Calculated properties

Formula & Symmetry & Case & Method & Remark & Result \\
\hline
SiGe & F-43m & recoiling Ge atom, bonded to 4 Si, 144-atom cell at 0 K, kicked about 3° off [100], 52° from pointing at a bonded neighbour, on a line that passes 1.8 Å from the Si atom 4.2 Å ahead & r2SCAN molecular dynamics & - & greatest kinetic energy of any other atom (after a recoil of 17.2 eV) 2.1 eV \\
amorphous GaZnO_x (Ga/Zn = 1/2) & - & O atom (neighbours Zn at 1.97 Å (which has 4 O), Zn at 1.98 Å (4 O), Zn at 1.99 Å (5 O), Zn at 2.06 Å (4 O); 2.74 Å from the defect) at an O vacancy (charge +1; the missing O was bonded to 1 Ga and 2 Zn; nearest metals Zn at 1.4 Å, Ga at 1.8 Å, Zn at 3.0 Å, Zn at 3.3 Å and Ga at 3.4 Å) & LAK on r2SCAN geometries & not checked against measurements; a learned potential made the glass; this form is never the stable one in HSE06 & isotropic ¹⁷O hyperfine coupling -41.0 MHz; principal ¹⁷O hyperfine value (smallest in size) -30.8 MHz; principal ¹⁷O hyperfine value (middle in size) -31.4 MHz; principal ¹⁷O hyperfine value (largest in size) -60.7 MHz \\
the reaction CH2CHCC* → CHCHCC* + H* on Mo(321) & - & - & harmonic transition-state theory on optB88-vdW//rev-vdW-DF2 & the same calculation in rev-vdW-DF2 missed its lab check on barriers & log10 of the forward rate constant in s⁻¹ (200 °C) 8.1; log10 of the forward rate constant in s⁻¹ (300 °C) 9.0; log10 of the forward rate constant in s⁻¹ (400 °C) 9.6; log10 of the backward rate constant in s⁻¹ (300 °C, per site at unit coverages) 4.6 \\
non-crystalline InGaZnO4 formed by cooling at 3 kelvin per picosecond & - & Zn atom (bonded to 4 O; 3.40 Å from the defect) at an O vacancy holding one H (charge -1; as H on metal; the missing O was bonded to 2 In, 1 Ga and 1 Zn; nearest metals In at 1.3 Å, In at 2.1 Å, Ga at 2.3 Å, Zn at 2.7 Å and Ga at 3.4 Å) & HSE06 on r2SCAN geometries & such values missed their lab check; a learned potential made the glass; metals trap two of the electrons, and in HSE06 such forms are almost never as stable as charge +1 & quadrupole coupling C_Q of ⁶⁷Zn 22.4 MHz \\
second transition state in the aqueous cleavage of the Si-Cl bond of Si(OSiH3)3-Cl (a cluster model of SiO2 with leftover Cl) by water (helped by HF) & - & 3 further explicit waters, etchant at 1 mol/L, associative path; at this point: Si-Cl breaks and H transfer & ωB97M-V/SMD//B3LYP-D4 & - & Si-Cl Wiberg bond order (bond to the leaving group) 0.31; intrinsic atomic orbital charge on the central Si 1.85 e; intrinsic atomic orbital charge on the leaving Cl -0.64 e \\
wurtzite AlN & - & N(i)–N(i) pair, charge state 0 & DFT-r2SCAN & such values missed their lab check & initial-state N 1s binding-energy shift from the perfect crystal (one atom 0.6 Å from the defect's centre, the lower in value of 2 sorts there) 1.72 eV; initial-state N 1s binding-energy shift from the perfect crystal (one atom 0.6 Å from the defect's centre, the higher in value of 2 sorts there) 3.77 eV; initial-state N 1s binding-energy shift from the perfect crystal (one atom 1.7 Å from the defect's centre) 0.97 eV; initial-state N 1s binding-energy shift from the perfect crystal (one atom 2.4 Å from the defect's centre, the lower in value of 2 sorts there) -0.57 eV; initial-state N 1s binding-energy shift from the perfect crystal (one atom 2.4 Å from the defect's centre, the higher in value of 2 sorts there) 0.12 eV; initial-state N 1s binding-energy shift from the perfect crystal (one atom 2.6 Å from the defect's centre) 0.07 eV \\
initially clean NiAl(110) after adsorption of 17.3 Cl atoms per nm² & - & 0.92 nm² surface cell & RPBE//r2SCAN+rVV10 & a rebuilt layer, which a real surface needn't reach; r2SCAN+rVV10 missed its lab check on level shifts & work function 6.19 eV; change in work function from the unmodified surface 1.57 eV \\
atomic N adlayer on Al-terminated RuAl(100) & - & surface cell area 1.07 nm² & optB88-vdW//rev-vdW-DF2 & not checked against measurements; lies above a mixture of thinner and denser layers in rev-vdW-DF2 & mean formation energy per adsorbate (3.7 per nm², against N2(g)) -0.68 eV; mean formation energy per adsorbate (5.6 per nm², against N2(g)) -0.72 eV; mean formation energy per adsorbate (7.4 per nm², against N2(g)) -0.75 eV; mean formation energy per adsorbate (9.3 per nm², against N2(g)) -0.79 eV \\